Calculated properties

crystal	symmetry	system	theory	remark	result
O⁻ + GaCl dissociation channel of isolated GaOCl⁻	-	-	ωB97M-V//ωB97X-D3(BJ)	not checked against measurements	dissociation energy at 0 K 3.23 eV
amorphous InGaZnO_x (In/Ga/Zn molar ratio 1/1/4)	-	Zn atom (bonded to 4 O; 3.37 Å from the defect) at interstitial H (charge -1; as H on metal; nearest metals Zn at 1.7 Å, Zn at 1.7 Å, In at 2.8 Å, Ga at 3.0 Å and Zn at 3.4 Å)	LAK on r2SCAN geometries	such values missed their lab check; a learned potential made the glass; usually not the lowest form at this charge; the sign means little, as η is near 1	nuclear quadrupole coupling constant C_Q of ⁶⁷Zn 14.9 MHz
amorphous In-Ga-Zn oxide (In:Ga:Zn = 1:1:2)	-	O atom (bonded to 2 Ga and 1 Zn at 1.82 to 1.97 Å), defect-free, quenched sample 5	HSE06 on r2SCAN geometries	such values missed their lab check; a learned potential made the glass	nuclear quadrupole coupling constant C_Q of ¹⁷O 6.03 MHz
F-terminated amorphous SiO2 (4.1 F nm⁻²)	-	reaction F* + RuO4 → RuO4F* (bound by one of its O in the place of that F), 1.45 nm² supercell, gas pressure 10 Pa	transition-state theory on HSE06-D3(BJ)//r2SCAN+rVV10	r2SCAN+rVV10 missed its lab check on sticking probabilities; one patch of a glass that a learned potential made; the product can fall back, so it assumes a further step that takes 1 s; the product is barely a minimum; the saddle may be that of another motion; the slab has a lower form; with estimated vibrations	log10 of the site-normalised net rate (s⁻¹) at 150 °C, parallel reactions not considered -26.9; log10 of the site-normalised net rate (s⁻¹) at 250 °C, parallel reactions not considered -24.1; log10 of the site-normalised net rate (s⁻¹) at 350 °C, parallel reactions not considered -22.3; log10 of the site-normalised net rate (s⁻¹) at 450 °C, parallel reactions not considered -20.9
clean Ru(0001)	-	reaction Mo(NtBu)2(NMe2)2 → Mo(NtBu)2(NMe2)* + NMe2* (Mo(NtBu)2(NMe2)2 = bis(tert-butylimido)bis(dimethylamido)molybdenum), 1.57 nm² supercell, gas pressure 10 Pa	transition-state theory on optB88-vdW//r2SCAN+rVV10	r2SCAN+rVV10 missed its lab check on sticking probabilities; a higher saddle may lie on the way; the saddle covers only part of the step; the saddle may be that of another motion	log10 of the site-normalised net rate (s⁻¹) at 150 °C, parallel reactions not considered 4.2; log10 of the site-normalised net rate (s⁻¹) at 250 °C, parallel reactions not considered 4.1; log10 of the site-normalised net rate (s⁻¹) at 350 °C, parallel reactions not considered 4.1; log10 of the site-normalised net rate (s⁻¹) at 450 °C, parallel reactions not considered 4.0
the gas-phase ion-pair formation e⁻ + SnCl2(SMe2) → SnCl2⁻ + Me2S⁺ + e⁻	-	-	ωB97M-V//ωB97X-D3(BJ)	not checked against measurements	0 K thermochemical threshold energy 7.82 eV
hexagonal gallium nitride (GaN)	No. 186	titanium replacing gallium at the prismatic stacking fault on the (11-20) plane, 1/2[1-101] shift, net charge +1 in units of the elementary charge	r²SCAN	not checked against measurements	ΔE_seg (site adjacent to the fault plane, nearest position, negative = segregation favored) -0.094 eV; minimum segregation energy among sites near the fault, negative if attractive -0.098 eV
amorphous indium-zinc oxide (5:1 In:Zn)	-	In atom (bonded to 6 O; 2.57 Å from the defect) at an O vacancy holding two H (charge +2; as one H on metal and a hydroxyl; the missing O was bonded to 3 In; nearest metals In at 2.1 Å, In at 2.1 Å, In at 2.3 Å, In at 3.4 Å and In at 3.6 Å)	HSE06 on r2SCAN geometries	such values missed their lab check, which had only other elements; a learned potential made the glass; includes a lasting rearrangement of the glass; the sign means little, as η is near 1	¹¹⁵In C_Q 177 MHz
adlayer of RuCp on Al-terminated RuAl(100)	-	simulation cell of 1.61 nm² in the surface plane	rev-vdW-DF2	-	work function Φ at 2.5 nm⁻² 3.66 eV; average Bader charge per adsorbate at a coverage of 2.5 nm⁻² -1.61 e; work function Φ at 3.1 nm⁻² 3.58 eV; average Bader charge per adsorbate at a coverage of 3.1 nm⁻² -1.48 e; work function Φ at 3.7 nm⁻² 3.49 eV; average Bader charge per adsorbate at a coverage of 3.7 nm⁻² -1.39 e
polar orthorhombic hafnia	No. 29	Al interstitial migration, path: the lowest for long-range travel along one line, charge +1	r²SCAN	a rival form or path lies close; not checked against measurements	migration barrier at a hydrostatic volumetric strain of -1.5% 2.181 eV; migration energy at -2% biaxial strain in the (001) plane 2.172 eV; migration energy at +2% biaxial strain in the (001) plane 1.814 eV; hopping barrier at ε = -1% under uniaxial stress σ ∥ [100] 2.151 eV
isolated system of one neutral iron atom and one neutral gold atom	-	energy: CM frame, scattering: classical, potential: repulsive part, state: lowest found	scalar-relativistic ωB97M-V	not checked against measurements	transport cross section at 100 eV 4.41 Å²; transport cross section at 300 eV 2.79 Å²; transport cross section at 1000 eV 1.60 Å²; transport cross section at 3000 eV 0.893 Å²
amorphous InGaZnO_x (In/Ga/Zn molar ratio 2/3/1)	-	O atom (bonded to 1 In, 1 Ga and 1 Zn; 2.82 Å from the defect) at interstitial H (charge -1; as H on metal; nearest metals Ga at 1.6 Å, In at 2.2 Å, Ga at 3.0 Å, Zn at 3.0 Å and Ga at 3.3 Å)	LAK on r2SCAN geometries	such values missed their lab check; a learned potential made the glass; usually not the lowest form at this charge; includes a lasting rearrangement of the glass	nuclear quadrupole coupling constant C_Q of ¹⁷O 4.86 MHz